Task: estimate the PBEsol result for the (001) FeMnB₃ surface in Cmcm (10.3 Å film).
Answer: surface energy 3.05 J/m²

Q: What does r2SCAN+D3(BJ)-ATM give for the (112̄0) InScN₂ surface in P3m1 (8.9 Å film) (remark: doubtful: it includes the strain energy of another functional's geometry)?
A: The surface energy is 1.77 J/m².

Task: estimate the optB88-vdW result for neutral titanium on the rhodium site in Rh₂Ti₂Y in I4/mmm (25-atom cell).
Answer: density of states within about 0.4 eV of the Fermi level 0.965 states/eV per atom

Task: estimate the PBEsol result for a neutral Sn vacancy in SnSSe in C2 (36-atom cell, from the pure elements).
Answer: defect formation energy 2.09 eV

Q: What does HISS give for oxygen substituting for fluorine in α-cristobalite BeF₂ in P4₁2₁2 (1 in 16) (remark: doubtful)?
A: The computed widest gap near the Fermi level is 5.635 eV.

Q: What does HSE06 give for the (10-10) surface of BaCuO2 in P3121 (16.3 Å film)?
A: The density of states within about 0.2 eV of the Fermi level is 0.243 states/eV per atom.

Q: What does r2SCAN give for neutral niobium on the ruthenium site (4-fold site) in Ru₅Nb₃B₂ in P4/mbm (40-atom cell)?
A: The mean outward shift of the defect site's first shell of neighbours is 0.062 Å and the largest shift of a host atom is 0.062 Å.

Q: What does r2SCAN give for the (11-20) surface of SrIn2N2 in P63/mmc (7.0 Å film)?
A: The electron affinity is 2.79 eV.

Task: estimate the rev-vdW-DF2 result for CuIrMg₂O₆ in R3.
Answer: density of states within about 0.4 eV of the Fermi level 0.572 states/eV per atom

Task: estimate the PBEsol result for a neutral aluminum vacancy in Al₃AuCa₃Ge₂ in P31m (27-atom cell).
Answer: density of states within about 0.4 eV of the Fermi level 0.278 states/eV per atom

Q: What does r2SCAN give for neutral sulfur on the lead site (site 1 of 3) in SnPb₅S₆ in C2/m (36-atom cell)?
A: The mean outward shift of the defect site's first shell of neighbours is 0.289 Å and the largest shift of a host atom is 0.665 Å.

Task: estimate the HSE06 result for the (001) surface of TaRh2 in Cmcm (3.9 Å film).
Answer: work function 4.67 eV

Task: estimate the r2SCAN+SOC result for the (100) surface of BaInAs in Pnma (7.8 Å film).
Answer: surface energy 0.74 J/m²

Task: estimate the LDA result for a neutral oxygen vacancy (site 4 of 4) in Zn₆CdO₇ in Imm2 (28-atom cell).
Answer: computed widest gap near the Fermi level 0.682 eV and computed gap between filled and empty levels 0.682 eV

Task: estimate the r2SCAN result for a neutral Pd-on-Au antisite in Pd6AuZn in P4/mmm (32-atom cell).
Answer: density of states within about 0.4 eV of the Fermi level 0.945 states/eV per atom

Q: What does HSE06 give for arsenic substituting for tellurium (next to 3 Cd and 1 Mg) in HgCd₃MgTe₅ in R3m (1 in 20)?
A: The computed widest gap near the Fermi level is 1.052 eV and the computed gap between filled and empty levels is 0.000 eV.

Task: estimate the optB88-vdW result for the (100) Ga₇Cu₂Sr₃ surface in C2/m (9.1 Å film) (remark: doubtful: it includes the strain energy of another functional's geometry).
Answer: surface energy 0.86 J/m²

Task: estimate the GFN1-xTB (tight binding) result for Al₃InAs₂P₂ in Pmm2.
Answer: volume 22.5 Å³ per atom

Task: estimate the PBEsol result for Sc₂La₂Sb₂P in I4/mmm.
Answer: bulk modulus 68 GPa

Task: estimate the r2SCAN+SOC result for neutral vanadium on the tantalum site (site 1 of 3) in VNbTa₄N₆ in P6̄ (36-atom cell, from the pure elements) (remark: doubtful: it includes the strain energy of another functional's geometry).
Answer: defect formation energy 0.35 eV

Q: What does PBEsol give for the (100) Nb₄Ti surface in C2/m (20.2 Å film)?
A: The work function is 3.79 eV.

Q: What does r2SCAN give for a neutral copper vacancy in Cu₂Sc₅ in C2/c (28-atom cell)?
A: The mean outward shift of the defect site's first shell of neighbours is -0.045 Å and the largest shift of a host atom is 0.759 Å.

Task: estimate the r2SCAN result for SnK₂Se₃ in P1̄.
Answer: computed widest gap near the Fermi level 2.147 eV and computed gap between filled and empty levels 2.147 eV

Q: What does r2SCAN give for h-Al₂Ti?
A: The density of states within about 0.4 eV of the Fermi level is 0.438 states/eV per atom.